DFT results

r²SCAN gives As1 Ni1 Sn1 Sr1 in Cmcm a perceptual lightness L* of 75, an a* coordinate in CIELAB color space of -2, a b* value of 7 and a C* (CIELAB color) of 7. r²SCAN gives Ag1 Ga3 Mg2 in Pmm2 a hyperbolic spectral bandwidth Δ(ħω) of 0.00 eV and an average interband contribution to Im(ε) in the 800–2500 nm range of 35.